## Cr (Im-3m)
r2SCAN results
remark: With all its spins parallel, the crystal lies 260 meV per spin above this order in r2SCAN, which is far less than in the model. So its spins don't follow the model, and none of these values can be relied on; may be wrong, to judge by measurements
avg. spin mag. moment per Cr (own + induced): 2.64 μB

## SnNb(PO₄)₂ (C2/m)
r2SCAN results
avg. spin mag. moment per Nb (own + induced): 1 μB

## Na₂FeSe₂ (Ibam)
r2SCAN results
avg. spin mag. moment per Fe (own + induced): 4 μB

## ErCo3B2 (P6/mmm)
r2SCAN results
avg. spin mag. moment per Co (own + induced): 0.37 μB

## Ca₂YRuO₆ (Pc)
r2SCAN results
avg. spin mag. moment per Ru (own + induced): 3 μB

## LiMnFeF₆ (P321)
r²SCAN+U results
avg. spin mag. moment per Mn (own + induced): 5 μB
avg. spin mag. moment per Fe (own + induced): 5 μB

## Na₅TcO₄F₂ (Amm2)
r2SCAN results
avg. spin mag. moment per Tc (own + induced): 2 μB

## Er₂Fe₂Si₂C (C2/m)
r2SCAN results
remark: With all its spins parallel, the crystal lies 28 meV per spin above this order in r2SCAN, which is far less than in the model. So its spins don't follow the model, and none of these values can be relied on
avg. spin mag. moment per Fe (own + induced): 1.26 μB

## K₂EuGeSe₅ (P2₁/c)
r²SCAN+U results
avg. spin mag. moment per Eu (own + induced): 6.97 μB

## CaNiVO(PO₄)₂ (Pnma)
r²SCAN+U results
avg. spin mag. moment per Ni (own + induced): 2 μB
avg. spin mag. moment per V (own + induced): 1 μB

## SrFeGe₃ (I4mm)
r2SCAN results
remark: With all its spins parallel, the crystal lies 9.8 meV per spin above this order in r2SCAN, which is far less than in the model. So its spins don't follow the model, and none of these values can be relied on
avg. spin mag. moment per Fe (own + induced): 2.08 μB

## K₂CuCoF₆ (P4/mmm)
r2SCAN results
avg. spin mag. moment per Co (own + induced): 2 μB

## Sr₃Fe₂O₅Br₂ (I4/mmm)
r2SCAN results
avg. spin mag. moment per Fe (own + induced): 4.61 μB

## Sc₃MgCo (P2₁/m)
r2SCAN results
avg. spin mag. moment per Co (own + induced): 1.25 μB

## KCrSnO₄ (Pm)
r²SCAN+U results
avg. spin mag. moment per Cr (own + induced): 3 μB

## Fe₂GeI₈ (C2/m)
r²SCAN+U+rVV10 results
avg. spin mag. moment per Fe (own + induced): 5 μB

## Ba₄La₂Cu₂O₉ (P-4n2)
r2SCAN results
avg. spin mag. moment per Cu (own + induced): 0.68 μB

## Li₂AgNiF₆ (P1)
r²SCAN+U results
avg. spin mag. moment per Ag (own + induced): 1 μB
avg. spin mag. moment per Ni (own + induced): 2 μB

## TlMnRuO₆ (P312)
r2SCAN results
avg. spin mag. moment per Mn (own + induced): 2.91 μB
avg. spin mag. moment per Ru (own + induced): 2.73 μB

## Sr2RhRuO8 (P1)
r2SCAN results
remark: With all its spins parallel, the crystal lies 93 meV per spin above this order in r2SCAN, which is far more than in the model. So its spins don't follow the model, and none of these values can be relied on
avg. spin mag. moment per Rh (own + induced): 2.11 μB
avg. spin mag. moment per Ru (own + induced): 0.52 μB

## Sr₂SmCu₂NbO₈ (I4/mcm)
r2SCAN results
avg. spin mag. moment per Cu (own + induced): 0.63 μB

## Ba₂ZnFeO₆ (Fm-3m)
r2SCAN results
avg. spin mag. moment per Fe (own + induced): 3.99 μB

## Mn(IO3)2 (P21)
r2SCAN results
avg. spin mag. moment per Mn (own + induced): 5 μB

## MnF₄ (Cmce)
r²SCAN+U+rVV10 results
avg. spin mag. moment per Mn (own + induced): 3 μB

## Sr₂MnCrO₆ (Fm-3m)
r2SCAN results
avg. spin mag. moment per Mn (own + induced): 2.85 μB
avg. spin mag. moment per Cr (own + induced): 1.86 μB

## Rb₃Co₂F₇ (I4/mmm)
r²SCAN+U results
avg. spin mag. moment per Co (own + induced): 3 μB

## Li₄RuSbO₆ (C2)
r2SCAN results
avg. spin mag. moment per Ru (own + induced): 1 μB

## sarrabusite (Pb₅Cu(SeO₃)₄Cl₄)
r²SCAN+U results
avg. spin mag. moment per Cu (own + induced): 1 μB

## zircon-type NdCrO₄
r²SCAN+U results
avg. spin mag. moment per Cr (own + induced): 1 μB

## Ba₃YFe₂O₈ (P-3m1)
r2SCAN results
avg. spin mag. moment per Fe (own + induced): 4.48 μB

## C5H11MnNO6 (Cc)
r²SCAN+U+rVV10 results
avg. spin mag. moment per Mn (own + induced): 5 μB

## ZrFe₂Si₂ (I4/mmm)
r2SCAN results
remark: With all its spins parallel, the crystal lies 14 meV per spin above this order in r2SCAN, which is far less than in the model. So its spins don't follow the model, and none of these values can be relied on
avg. spin mag. moment per Fe (own + induced): 2.5 μB